At the r2SCAN level, interstitial H in a non-crystalline In-Ga-Zn mixed oxide (In:Ga:Zn = 2:3:1 by moles of metal) (mean over O sites bonded to 1 In + 3 Ga) (remark: a learned potential made the glass; not checked against measurements) shows a relative site energy versus the average O site (q = +1) of 0.30 eV.
According to r2SCAN, H interstitial in amorphous InGaZnO4 (cooling rate 3 K/ps) (mean over O sites bonded to 2 In + 1 Zn) (remark: a learned potential made the glass; not checked against measurements) has a relative site energy versus the average O site (q = +1) of -0.33 eV.
At the r2SCAN level, an O vacancy in amorphous In-Ga-Zn oxide (In:Ga:Zn = 4:1:1) (mean over O sites bonded to 2 In + 1 Zn) (remark: a learned potential made the glass; not checked against measurements) shows a relative site energy versus the average O site (q = +2) of -0.40 eV.
At the r2SCAN level, oxygen vacancy (V_O) in amorphous indium gallium zinc oxide with In:Ga:Zn = 3:1:2 (mean over O sites bonded to 1 In + 3 Zn) (remark: a learned potential made the glass; not checked against measurements) shows a relative site energy versus the average O site (q = +2) of -0.19 eV.
At the r2SCAN level, interstitial H in a non-crystalline In-Ga-Zn mixed oxide (In:Ga:Zn = 2:1:3 by moles of metal) (mean over O sites bonded to 1 Ga + 2 Zn) (remark: a learned potential made the glass; not checked against measurements) shows a relative site energy versus the average O site (q = +1) of -0.08 eV.
According to r2SCAN, interstitial H in a non-crystalline In-Ga-Zn mixed oxide (In:Ga:Zn = 1:3:2 by moles of metal) (mean over O sites bonded to 1 Ga + 3 Zn) (remark: a learned potential made the glass; not checked against measurements) has a relative site energy versus the average O site (q = +1) of -0.16 eV.
According to r2SCAN, an O vacancy in amorphous In-Ga-Zn oxide (In:Ga:Zn = 2:1:2) (mean over O sites bonded to 1 In + 2 Zn) (remark: a learned potential made the glass; not checked against measurements) has a relative site energy versus the average O site (q = +2) of 0.10 eV.